Relaxed structures from a DFT study of C on Al's site at the intrinsic stacking fault on (111) in AlN (F-43m)

They can include metastable forms, forms that only their symmetry keeps from distorting, and reference structures, such as a clean host or a free molecule. Many lattices were held, and may come from another functional. Learned potentials proposed many of the starting structures, and made any amorphous part.

A periodic cell with the fault and a point defect at one site (131 Al, 1 C and 132 N atoms, charge +1), relaxed in r2SCAN:
264
Lattice="9.2651 -5.3492 0 0 10.6984 0 0 0 27.6933" pbc="T T T"
Al 4.634 -2.676 0.019
Al 7.722 -2.674 0.019
Al 0.003 0 0.018
Al 3.09 -0.001 0.016
Al 6.177 0 0.018
Al 1.545 2.674 0.016
Al 4.635 2.674 0.016
Al 7.723 2.675 0.019
Al 0.001 5.349 0.019
Al 3.09 5.347 0.018
Al 6.179 5.349 0.019
Al 1.546 8.022 0.019
N 4.634 -2.676 1.915
N 7.722 -2.675 1.915
N 0.003 0 1.915
N 3.09 -0.001 1.913
N 6.178 0 1.915
N 1.546 2.674 1.913
N 4.635 2.674 1.913
N 7.723 2.674 1.915
N 0.001 5.349 1.915
N 3.09 5.347 1.915
N 6.179 5.349 1.915
N 1.546 8.022 1.915
Al 6.179 -3.567 2.543
Al 1.547 -0.893 2.541
Al 4.634 -0.893 2.541
Al 7.722 -0.892 2.543
Al 0.002 1.783 2.541
Al 3.09 1.782 2.539
Al 6.179 1.783 2.541
Al 1.546 4.457 2.541
Al 4.635 4.457 2.542
Al 7.724 4.457 2.542
Al 0.002 7.131 2.543
Al 3.09 7.13 2.543
N 6.179 -3.567 4.443
N 1.546 -0.894 4.441
N 4.634 -0.894 4.441
N 7.721 -0.892 4.442
N 0.001 1.783 4.441
N 3.09 1.782 4.438
N 6.179 1.782 4.441
N 1.545 4.457 4.441
N 4.635 4.457 4.441
N 7.724 4.457 4.442
N 0.002 7.131 4.443
N 3.09 7.129 4.442
Al 7.723 -4.459 5.066
Al 6.178 -1.784 5.066
Al 1.546 0.89 5.061
Al 4.634 0.89 5.061
Al 7.723 0.891 5.066
Al 0 3.566 5.064
Al 3.09 3.565 5.061
Al 6.18 3.566 5.064
Al 1.546 6.239 5.066
Al 4.635 6.239 5.066
Al 0.002 8.914 5.066
Al 3.09 8.912 5.064
N 6.179 -1.785 6.97
N 1.545 0.89 6.963
N 4.634 0.89 6.963
N 7.723 0.89 6.97
N -0.001 3.566 6.966
N 3.09 3.565 6.963
N 6.18 3.566 6.966
N 1.546 6.24 6.97
N 4.634 6.24 6.97
N 7.722 6.239 6.97
N 0.001 8.913 6.97
N 3.09 8.911 6.966
Al 4.634 -2.675 7.59
Al 7.723 -2.677 7.59
Al 0.002 -0.001 7.586
Al 3.09 -0.004 7.578
Al 6.177 -0.001 7.586
Al 1.543 2.674 7.578
Al 4.636 2.674 7.578
Al 7.721 2.672 7.59
Al 0.003 5.348 7.59
Al 3.09 5.347 7.586
Al 6.177 5.348 7.59
Al 1.545 8.024 7.59
N 4.634 -2.671 9.498
N 7.725 -2.679 9.498
N 0.001 -0.001 9.493
N 3.089 -0.004 9.481
N 6.177 -0.001 9.493
N 1.542 2.675 9.481
N 4.636 2.675 9.481
N 7.718 2.67 9.498
N 0.006 5.347 9.498
N 3.089 5.348 9.493
N 6.172 5.347 9.498
N 1.544 8.028 9.498
Al 6.177 -3.567 10.113
Al 1.546 -0.885 10.113
Al 4.632 -0.885 10.113
Al 7.722 -0.893 10.107
Al 0.008 1.779 10.113
Al 3.089 1.782 10.074
Al 6.17 1.779 10.113
Al 1.551 4.452 10.113
Al 4.627 4.452 10.113
Al 7.721 4.456 10.107
Al 0.001 7.131 10.113
Al 3.089 7.132 10.107
N 6.177 -3.567 12.022
N 1.552 -0.869 12.031
N 4.625 -0.869 12.031
N 7.719 -0.891 12.009
N 0.024 1.777 12.031
N 3.088 1.782 11.958
N 6.153 1.777 12.031
N 1.561 4.439 12.031
N 4.616 4.439 12.031
N 7.723 4.458 12.009
N 0 7.131 12.022
N 3.088 7.129 12.009
Al 7.733 -4.457 12.627
Al 6.169 -1.774 12.627
Al 9.26 -1.781 12.627
Al 1.594 0.919 12.637
Al 4.583 0.919 12.637
Al 7.709 0.893 12.627
Al 3.088 3.508 12.636
Al 6.182 3.568 12.627
Al 1.548 6.229 12.627
Al 4.628 6.229 12.627
Al 0.008 8.924 12.627
Al 3.088 8.909 12.627
N 7.771 -4.442 14.514
N 9.246 -1.772 14.507
N 6.137 -1.748 14.514
N 7.671 0.908 14.514
N 6.195 3.577 14.507
N 1.555 6.189 14.514
N 4.621 6.188 14.514
N 3.088 8.893 14.507
N 0.039 8.951 14.514
N 1.795 1.037 14.6
N 4.38 1.037 14.6
N 3.088 3.275 14.6
Al 6.176 -3.566 15.119
Al 1.601 -0.872 15.138
Al 4.575 -0.872 15.138
Al 7.699 -0.88 15.131
Al 0.044 1.823 15.138
C 3.088 1.783 15.138
Al 6.131 1.823 15.138
Al 1.532 4.398 15.138
Al 4.644 4.398 15.138
Al 7.742 4.47 15.131
Al 0 7.132 15.119
Al 3.088 7.108 15.131
N 3.088 1.783 16.696
N 6.176 -3.566 16.995
N 1.554 -0.894 16.999
N 4.622 -0.894 16.999
N 7.713 -0.887 17.006
N 0.003 1.793 17
N 6.173 1.793 16.999
N 1.537 4.45 16.999
N 4.639 4.45 16.999
N 7.727 4.462 17.006
N 0 7.133 16.995
N 3.088 7.124 17.006
Al 7.721 -4.453 17.624
Al 6.172 -1.785 17.624
Al 9.254 -1.777 17.635
Al 1.543 0.891 17.557
Al 4.633 0.891 17.556
Al 7.72 0.897 17.624
Al 3.088 3.566 17.557
Al 6.187 3.573 17.635
Al 1.54 6.238 17.624
Al 4.636 6.238 17.624
Al 0.004 8.914 17.624
Al 3.088 8.903 17.635
N 1.566 0.905 19.449
N 4.61 0.905 19.449
N 3.088 3.541 19.449
N 7.726 -4.451 19.508
N 6.169 -1.781 19.508
N 9.259 -1.779 19.513
N 7.716 0.898 19.508
N 6.182 3.57 19.513
N 1.541 6.234 19.508
N 4.635 6.234 19.508
N 0.007 8.917 19.508
N 3.088 8.909 19.513
Al 7.715 -2.67 20.148
Al 0.012 0.008 20.126
Al 3.088 0 20.124
Al 6.164 0.008 20.126
Al 9.258 0.003 20.148
Al 1.543 2.675 20.125
Al 4.633 2.675 20.124
Al 7.726 2.68 20.148
Al 3.088 5.336 20.126
Al 6.183 5.352 20.148
Al 1.545 8.018 20.148
Al 4.631 8.018 20.148
N 7.718 -2.671 22.033
N 0.01 0.006 22.016
N 3.089 0.002 22.013
N 6.167 0.006 22.016
N 9.261 0.002 22.033
N 1.546 2.674 22.013
N 4.631 2.674 22.013
N 7.724 2.678 22.033
N 3.089 5.339 22.016
N 6.181 5.351 22.033
N 1.545 8.02 22.033
N 4.632 8.02 22.033
Al 6.177 -3.566 22.671
Al 1.548 -0.892 22.66
Al 4.63 -0.892 22.66
Al 7.714 -0.887 22.663
Al 0.001 1.787 22.66
Al 3.089 1.783 22.655
Al 6.176 1.787 22.66
Al 1.542 4.456 22.66
Al 4.635 4.456 22.66
Al 7.729 4.462 22.663
Al 0 7.133 22.671
Al 3.089 7.124 22.663
N 3.09 1.783 24.546
N 6.178 -3.566 24.56
N 1.547 -0.891 24.551
N 4.632 -0.891 24.551
N 7.717 -0.889 24.554
N 0.002 1.785 24.551
N 6.177 1.785 24.551
N 1.545 4.456 24.551
N 4.634 4.456 24.551
N 7.727 4.46 24.554
N 0.001 7.132 24.56
N 3.089 7.127 24.554
Al 7.724 -4.456 25.19
Al 6.175 -1.782 25.19
Al 9.264 -1.782 25.186
Al 1.546 0.892 25.185
Al 4.633 0.892 25.185
Al 7.72 0.893 25.19
Al 3.089 3.565 25.185
Al 6.18 3.568 25.186
Al 1.545 6.238 25.189
Al 4.634 6.238 25.19
Al 0.004 8.916 25.189
Al 3.089 8.912 25.186
N 7.724 -4.457 27.082
N 3.09 -1.785 27.079
N 6.177 -1.783 27.082
N 1.546 0.892 27.078
N 4.634 0.891 27.078
N 7.721 0.892 27.082
N 0 3.566 27.079
N 3.09 3.565 27.078
N 6.179 3.566 27.079
N 1.546 6.239 27.082
N 4.634 6.239 27.082
N 0.003 8.916 27.082

A periodic cell with the fault and a point defect at one site (131 Al, 1 C and 132 N atoms, charge +1), relaxed in r2SCAN:
264
Lattice="9.2651 -5.3492 0 0 10.6984 0 0 0 27.6933" pbc="T T T"
Al 4.633 -2.675 0.02
Al 7.722 -2.675 0.019
Al 0 0 0.021
Al 3.089 0 0.021
Al 6.177 0 0.02
Al 1.544 2.675 0.021
Al 4.633 2.674 0.019
Al 7.721 2.675 0.02
Al 0.001 5.349 0.02
Al 3.089 5.349 0.02
Al 6.177 5.349 0.02
Al 1.545 8.024 0.019
N 4.633 -2.675 1.919
N 7.722 -2.675 1.918
N 0 -0.001 1.921
N 3.089 -0.001 1.921
N 6.177 -0.001 1.919
N 1.544 2.675 1.921
N 4.632 2.674 1.918
N 7.721 2.674 1.919
N 0.001 5.349 1.919
N 3.088 5.349 1.919
N 6.177 5.349 1.919
N 1.545 8.024 1.918
Al 6.178 -3.566 2.541
Al 1.544 -0.892 2.544
Al 4.634 -0.892 2.545
Al 7.722 -0.892 2.541
Al 0 1.783 2.544
Al 3.089 1.783 2.544
Al 6.176 1.783 2.541
Al 1.544 4.459 2.545
Al 4.633 4.457 2.541
Al 7.72 4.457 2.545
Al 0.001 7.133 2.541
Al 3.089 7.133 2.541
N 6.178 -3.567 4.443
N 1.544 -0.892 4.447
N 4.635 -0.894 4.449
N 7.722 -0.893 4.443
N 0 1.783 4.447
N 3.089 1.783 4.447
N 6.176 1.782 4.442
N 1.544 4.46 4.448
N 4.632 4.456 4.442
N 7.718 4.456 4.448
N 0 7.133 4.442
N 3.089 7.133 4.442
Al 3.089 -1.785 5.065
Al 6.182 -1.786 5.066
Al 1.544 0.891 5.064
Al 4.634 0.891 5.065
Al 7.721 0.891 5.058
Al 0 3.567 5.065
Al 3.089 3.567 5.065
Al 6.172 3.563 5.066
Al 1.544 6.246 5.066
Al 4.633 6.24 5.058
Al 7.72 6.24 5.065
Al 0 8.914 5.065
N 3.092 -1.784 6.971
N 6.19 -1.791 6.974
N 1.544 0.891 6.972
N 4.634 0.888 6.971
N 7.721 0.891 6.959
N 0.001 3.569 6.971
N 3.087 3.568 6.971
N 6.164 3.558 6.974
N 9.262 3.565 6.971
N 4.633 6.24 6.959
N 7.719 6.237 6.971
N 1.544 6.255 6.974
Al 4.64 -2.679 7.58
Al 7.734 -2.683 7.6
Al 3.091 -0.002 7.581
Al 6.184 -0.005 7.58
Al 1.544 2.677 7.581
Al 4.62 2.666 7.6
Al 7.714 2.67 7.58
Al 6.17 5.344 7.58
Al 9.263 5.347 7.582
Al 0 5.357 7.58
Al 3.089 5.357 7.58
Al 1.544 8.038 7.599
N 4.65 -2.681 9.482
N 7.76 -2.697 9.526
N 3.095 -0.004 9.489
N 6.191 -0.012 9.482
N 1.544 2.682 9.489
N 4.594 2.652 9.526
N 7.705 2.668 9.482
N 6.164 5.337 9.482
N 9.259 5.345 9.49
N 0.003 5.366 9.482
N 3.086 5.366 9.482
N 1.545 8.068 9.526
Al 4.648 -0.901 10.093
Al 7.74 -0.897 10.105
Al 1.545 -0.835 10.125
Al 0.05 1.754 10.125
Al 3.039 1.754 10.125
Al 6.163 1.768 10.105
Al 9.26 1.802 10.105
Al 7.706 4.448 10.093
Al 1.545 4.475 10.092
Al 4.614 4.452 10.105
Al 6.191 7.117 10.105
Al 3.094 7.151 10.105
N 6.226 -3.587 12.002
N 4.65 -0.901 11.987
N 7.763 -0.924 12.002
N 6.129 1.763 12.002
N 4.592 4.425 12.002
N 7.705 4.448 11.987
N 1.545 4.477 11.987
N 0.008 7.184 12.002
N 3.082 7.184 12.002
N 1.545 -0.606 12.1
N 0.248 1.64 12.1
N 2.842 1.64 12.1
Al 6.199 -1.796 12.624
Al 3.102 -1.724 12.64
C 1.545 0.891 12.632
Al 4.588 0.85 12.64
Al 7.722 0.891 12.623
Al 0.059 3.547 12.64
Al 3.031 3.547 12.64
Al 6.156 3.553 12.624
Al 9.253 3.626 12.64
Al 4.633 6.24 12.623
Al 7.767 6.2 12.64
Al 1.545 6.266 12.624
N 1.545 0.891 14.194
N 3.096 -1.777 14.5
N 6.183 -1.786 14.5
N 4.632 0.882 14.5
N 7.722 0.892 14.498
N 0.01 3.569 14.5
N 3.08 3.569 14.5
N 6.172 3.563 14.5
N 9.259 3.572 14.5
N 1.545 6.247 14.5
N 4.634 6.241 14.498
N 7.724 6.232 14.5
Al 6.178 -3.568 15.124
Al 1.545 -0.89 15.057
Al 4.644 -0.897 15.132
Al 7.724 -0.891 15.124
Al 0.002 1.782 15.057
Al 3.088 1.782 15.057
Al 6.177 1.781 15.124
Al 1.545 4.47 15.132
Al 4.632 4.458 15.124
Al 7.712 4.452 15.132
Al 0 7.134 15.124
Al 3.091 7.134 15.124
N 1.545 -0.867 16.943
N 0.022 1.771 16.943
N 3.068 1.771 16.943
N 6.181 -3.567 16.998
N 4.637 -0.893 17
N 7.725 -0.894 16.998
N 6.174 1.782 16.998
N 1.545 4.462 17
N 4.63 4.456 16.998
N 7.718 4.456 17
N 0.002 7.137 16.998
N 3.089 7.137 16.998
Al 7.73 -4.458 17.611
Al 3.086 -1.776 17.611
Al 6.18 -1.784 17.629
Al 1.545 0.892 17.619
Al 4.626 0.891 17.611
Al 7.722 0.892 17.626
Al 0.005 3.56 17.611
Al 3.085 3.56 17.611
Al 6.175 3.565 17.628
Al 1.545 6.244 17.629
Al 4.634 6.241 17.626
Al 0.004 8.923 17.611
N 7.728 -4.454 19.5
N 3.083 -1.779 19.5
N 6.176 -1.781 19.513
N 1.545 0.892 19.5
N 4.628 0.896 19.5
N 7.722 0.892 19.511
N 0.001 3.56 19.5
N 3.089 3.56 19.5
N 6.18 3.568 19.512
N 1.545 6.239 19.513
N 4.633 6.241 19.511
N 0.007 8.919 19.5
Al 4.629 -2.673 20.143
Al 7.721 -2.674 20.144
Al 0.002 0.001 20.142
Al 3.088 0.001 20.142
Al 6.174 0.003 20.143
Al 1.545 2.674 20.142
Al 4.634 2.676 20.144
Al 7.726 2.677 20.143
Al 0 5.346 20.143
Al 3.09 5.346 20.143
Al 6.181 5.352 20.143
Al 1.545 8.023 20.144
N 4.631 -2.673 22.033
N 7.721 -2.674 22.033
N 0.002 0.001 22.031
N 3.088 0.001 22.031
N 6.175 0.002 22.033
N 1.545 2.674 22.031
N 4.633 2.675 22.033
N 7.724 2.676 22.033
N 0 5.347 22.033
N 3.09 5.347 22.033
N 6.179 5.351 22.033
N 1.545 8.024 22.033
Al 6.177 -3.565 22.667
Al 1.545 -0.891 22.667
Al 4.632 -0.89 22.668
Al 7.72 -0.891 22.667
Al 0 1.784 22.667
Al 3.089 1.784 22.667
Al 6.178 1.785 22.667
Al 1.545 4.457 22.667
Al 4.635 4.458 22.667
Al 7.723 4.459 22.667
Al 0.001 7.131 22.667
Al 3.089 7.131 22.667
N 6.177 -3.566 24.56
N 1.545 -0.891 24.56
N 4.633 -0.891 24.56
N 7.721 -0.891 24.56
N 0.001 1.783 24.56
N 3.089 1.783 24.56
N 6.177 1.784 24.56
N 1.545 4.457 24.56
N 4.633 4.458 24.56
N 7.722 4.458 24.56
N 0.001 7.132 24.56
N 3.089 7.132 24.56
Al 7.721 -4.457 25.191
Al 3.089 -1.783 25.191
Al 6.177 -1.783 25.191
Al 1.545 0.892 25.191
Al 4.633 0.892 25.191
Al 7.721 0.892 25.191
Al 0 3.566 25.191
Al 3.089 3.566 25.191
Al 6.177 3.566 25.191
Al 1.545 6.241 25.191
Al 4.633 6.241 25.191
Al 0.001 8.915 25.191
N 7.721 -4.458 27.086
N 3.089 -1.783 27.086
N 6.177 -1.783 27.086
N 1.544 0.891 27.087
N 4.633 0.891 27.086
N 7.721 0.891 27.087
N 0.001 3.566 27.086
N 3.088 3.566 27.086
N 6.177 3.566 27.086
N 1.545 6.241 27.086
N 4.633 6.241 27.087
N 0 8.915 27.086

A periodic cell with the fault and a point defect at one site (131 Al, 1 C and 132 N atoms, charge +1), relaxed in r2SCAN:
264
Lattice="9.2651 -5.3492 0 0 10.6984 0 0 0 27.6933" pbc="T T T"
Al 7.719 -2.674 0.013
Al 0.001 0 0.012
Al 3.088 0 0.012
Al 6.175 0.001 0.017
Al 1.544 2.673 0.012
Al 4.635 2.675 0.013
Al 7.723 2.675 0.017
Al -0.001 5.346 0.017
Al 3.089 5.346 0.017
Al 6.178 5.35 0.017
Al 1.544 8.02 0.013
Al 4.63 8.024 0.017
N 4.631 -2.675 1.91
N 7.72 -2.675 1.908
N 0 0 1.906
N 3.088 0 1.906
N 6.176 0 1.91
N 1.544 2.673 1.906
N 4.634 2.675 1.908
N 7.722 2.674 1.91
N 0 5.347 1.91
N 3.088 5.347 1.91
N 6.178 5.349 1.91
N 1.544 8.022 1.907
Al 6.176 -3.566 2.541
Al 4.631 -0.892 2.54
Al 7.72 -0.892 2.541
Al -0.001 1.783 2.538
Al 3.089 1.783 2.538
Al 6.177 1.783 2.541
Al 1.544 4.456 2.54
Al 4.633 4.457 2.541
Al 7.722 4.458 2.54
Al 0 7.13 2.541
Al 3.088 7.131 2.541
Al 1.544 9.806 2.538
N 6.176 -3.566 4.437
N 4.632 -0.892 4.437
N 7.72 -0.892 4.437
N 0 1.782 4.435
N 3.089 1.782 4.435
N 6.178 1.783 4.437
N 1.544 4.456 4.436
N 4.634 4.457 4.437
N 7.722 4.457 4.436
N 0 7.13 4.437
N 3.088 7.13 4.437
N 1.544 9.805 4.435
Al 7.721 -4.458 5.063
Al 6.176 -1.783 5.064
Al 1.544 0.891 5.061
Al 4.633 0.891 5.063
Al 7.721 0.891 5.065
Al 0 3.565 5.063
Al 3.089 3.565 5.063
Al 6.178 3.566 5.064
Al 1.544 6.238 5.064
Al 4.633 6.24 5.065
Al 0 8.914 5.063
Al 3.088 8.914 5.063
N 7.721 -4.458 6.963
N 6.175 -1.783 6.964
N 1.545 0.89 6.96
N 4.634 0.891 6.963
N 7.721 0.89 6.966
N 0 3.565 6.963
N 3.09 3.565 6.963
N 6.179 3.566 6.964
N 1.545 6.238 6.964
N 4.633 6.24 6.966
N 0.001 8.913 6.963
N 3.089 8.913 6.963
Al 4.632 -2.675 7.589
Al 7.72 -2.675 7.585
Al 3.089 -0.001 7.583
Al 6.177 -0.001 7.589
Al 1.545 2.674 7.583
Al 4.635 2.675 7.585
Al 7.722 2.674 7.589
Al 0 5.348 7.589
Al 3.089 5.348 7.589
Al 6.178 5.348 7.589
Al 1.545 8.021 7.585
Al 0 10.697 7.583
N 4.633 -2.675 9.493
N 7.719 -2.674 9.487
N 3.09 -0.001 9.485
N 6.177 -0.002 9.493
N 1.545 2.674 9.485
N 4.636 2.675 9.487
N 7.722 2.674 9.493
N 0.001 5.348 9.493
N 3.089 5.348 9.493
N 6.178 5.348 9.493
N 1.545 8.019 9.487
N 0 10.697 9.485
Al 6.178 -3.568 10.112
Al 9.263 -3.566 10.1
Al 4.632 -0.892 10.113
Al 7.722 -0.893 10.112
Al 3.092 1.783 10.1
Al 6.177 1.781 10.112
Al 1.545 4.455 10.113
Al 4.633 4.456 10.113
Al 7.723 4.457 10.113
Al 0.001 7.132 10.112
Al 3.089 7.132 10.112
Al 1.545 9.803 10.1
N 6.18 -3.569 12.02
N 9.263 -3.566 12
N 4.63 -0.891 12.022
N 7.725 -0.894 12.02
N 3.092 1.784 12
N 6.175 1.78 12.02
N 1.545 4.453 12.022
N 4.63 4.455 12.02
N 7.725 4.459 12.022
N 0 7.135 12.02
N 3.09 7.135 12.02
N 1.545 9.803 12
Al 7.73 -4.455 12.636
Al 3.082 -1.779 12.636
Al 6.177 -1.784 12.63
Al 1.545 0.89 12.592
Al 4.626 0.894 12.636
Al 7.722 0.891 12.634
Al 0.002 3.557 12.636
Al 3.089 3.557 12.636
Al 6.178 3.566 12.63
Al 1.545 6.239 12.63
Al 4.633 6.24 12.634
Al 0.008 8.919 12.636
N 7.746 -4.451 14.543
N 3.071 -1.766 14.543
N 6.177 -1.783 14.521
N 1.545 0.891 14.465
N 4.609 0.898 14.543
N 7.722 0.891 14.531
N 0.007 3.541 14.543
N 3.083 3.541 14.543
N 6.178 3.566 14.521
N 1.545 6.239 14.521
N 4.633 6.24 14.531
N 0.019 8.932 14.543
Al 6.188 -3.567 15.127
Al 4.636 -0.894 15.129
Al 7.728 -0.901 15.127
Al 1.545 -0.833 15.137
Al 0.052 1.753 15.137
Al 3.038 1.753 15.137
Al 6.167 1.782 15.127
Al 4.627 4.448 15.127
Al 1.545 4.46 15.128
Al 7.719 4.456 15.129
Al 0.006 7.141 15.127
Al 3.084 7.141 15.127
N 6.226 -3.58 17.014
N 4.646 -0.899 17.012
N 7.758 -0.927 17.014
N 6.129 1.769 17.014
N 4.597 4.422 17.014
N 7.709 4.45 17.012
N 1.545 4.471 17.012
N 0.013 7.18 17.014
N 3.077 7.18 17.014
N 1.545 -0.6 17.098
N 0.254 1.636 17.098
N 2.836 1.636 17.098
Al 6.194 -1.793 17.631
Al 3.092 -1.729 17.638
C 1.545 0.891 17.633
Al 4.587 0.861 17.638
Al 7.722 0.891 17.619
Al 0.05 3.541 17.638
Al 3.04 3.541 17.638
Al 6.161 3.556 17.631
Al 9.263 3.621 17.638
Al 4.633 6.24 17.619
Al 7.768 6.21 17.638
Al 1.545 6.259 17.631
N 1.545 0.891 19.202
N 7.725 -4.451 19.508
N 6.173 -1.781 19.515
N 9.262 -1.79 19.508
N 4.629 0.898 19.508
N 7.722 0.891 19.505
N 3.093 3.559 19.508
N 6.182 3.568 19.515
N 1.545 6.235 19.515
N 4.633 6.24 19.505
N 0.008 8.915 19.508
N 3.081 8.915 19.508
Al 7.714 -2.671 20.149
Al 0.001 0 20.079
Al 3.089 0 20.079
Al 6.178 0.003 20.144
Al 9.263 -0.002 20.144
Al 1.545 2.673 20.079
Al 4.64 2.678 20.149
Al 7.724 2.672 20.144
Al 3.092 5.347 20.144
Al 6.177 5.352 20.144
Al 1.545 8.015 20.149
Al 4.631 8.021 20.144
N 7.716 -2.672 22.03
N 0.023 0.012 21.97
N 3.067 0.012 21.97
N 6.172 0.005 22.027
N 9.263 -0.008 22.027
N 1.545 2.648 21.97
N 4.638 2.677 22.03
N 7.729 2.675 22.027
N 3.091 5.342 22.027
N 6.182 5.354 22.027
N 1.545 8.017 22.03
N 4.626 8.024 22.027
Al 4.621 -0.885 22.645
Al -0.001 1.783 22.643
Al 3.09 1.783 22.643
Al 1.545 4.443 22.645
Al 7.733 4.464 22.645
Al 1.545 9.805 22.644
Al 6.172 -3.562 22.668
Al 7.715 -0.89 22.668
Al 6.182 1.787 22.668
Al 4.639 4.459 22.668
Al 0.002 7.125 22.668
Al 3.087 7.125 22.668
N 1.544 -0.89 24.533
N 4.623 -0.887 24.536
N 0.002 1.782 24.533
N 3.087 1.782 24.533
N 1.544 4.446 24.536
N 7.731 4.463 24.536
N 6.174 -3.564 24.554
N 7.717 -0.891 24.554
N 6.18 1.785 24.554
N 4.637 4.458 24.554
N 0.001 7.128 24.554
N 3.088 7.128 24.554
Al 7.722 -4.455 25.181
Al 6.169 -1.779 25.184
Al 9.263 -1.786 25.181
Al 1.544 0.891 25.176
Al 4.632 0.894 25.181
Al 7.721 0.891 25.191
Al 3.091 3.563 25.181
Al 6.184 3.57 25.184
Al 1.544 6.232 25.184
Al 4.633 6.24 25.192
Al 0.004 8.914 25.181
Al 3.085 8.914 25.181
N 7.722 -4.457 27.072
N 6.172 -1.781 27.075
N 1.544 0.891 27.068
N 4.631 0.892 27.072
N 7.721 0.891 27.08
N -0.001 3.564 27.072
N 3.089 3.564 27.072
N 6.181 3.568 27.075
N 1.544 6.235 27.075
N 4.633 6.24 27.08
N 0.002 8.915 27.072
N 3.087 8.915 27.072
